HSE gives the Hf(In)–W(In) center in cubic diindium trioxide (remark: Hf_In–W_In(+4) may not be converged) a binding energy of the complex (Hf(In)^{•} + W(In)^{•••} -> (Hf(In)-W(In))^{••••}, energy released on pairing) of -0.93 eV. r²SCAN predicts that the (101) face of Ga1 Hf2 (space group I4/mcm) (Hf-terminated, with Ga beneath) has a surface formation energy of 1.99 J/m². r2SCAN+rVV10 gives ordered CrTeI0.5Br0.5 (space group Pmm2) a volume magnetization μ0M of 0.42 T and a spin polarization P at the Fermi energy of 65 %. HSE predicts that a N(O) center in ordered Sr0.25Ca0.75HfO3 (space group Pm) (Wyckoff 2c, x = 0.69, y = 0.31, z = 0.66) (remark: further charges may be stable) has an ε(+3/+2) − Ev of 1.49 eV, an Ec − ε(+3/+2) of 4.58 eV, an ε(+2/0) − Ev of 1.79 eV, an Ec − ε(+2/0) of 4.28 eV, an ε(0/-1) − Ev of 2.26 eV and an Ec − ε(0/-1) of 3.81 eV.